Computed values

With PBEsol on HSE06 geometries, we obtain for a S–vacancy defect pair (S(N)–Va(Al)) in w-aluminium nitride (charge -1, spin 1/2, about C1 symmetry, nucleus: Al with 4 N at 1.87 to 1.89 Å, 1.89 Å from the atom with the most spin) (remark: the isotropic part lacks core polarization) a ²⁷Al isotropic hyperfine coupling constant of -20.0 MHz and an axial part b of the aluminum-27 hyperfine interaction (A∥ = A_iso + 2b) of 1.00 MHz.